Simulation summary

PBEsol predicts that neutral antisite gold on the bismuth sublattice in AuBiCa in R-3m (vs. pure elements, 24 atoms/cell) has a formation energy E$_{f}$ of 0.6 eV.
PET-OMat-S (machine-learned potential) predicts that a neutral Pt vacancy (4-fold site) in Y2Pt3AlSi4 in P-4m2 (30-atom cell, from the pure elements) has a formation energy E$_{f}$ of 3.0 eV.
rSCAN gives neutral interstitial tellurium in CdHg$_{2}$SeTe$_{2}$ in Imm2 (vs. pure elements, 30 atoms/cell) (remark: doubtful: it includes the strain energy of another functional's geometry) a formation energy E$_{f}$ of 1.2 eV.
PET-OMat-S (machine-learned potential) predicts that a neutral Co vacancy in Rb2Co2NiS4 in Fmmm (36-atom cell, from the pure elements) has a formation energy E$_{f}$ of 1.4 eV.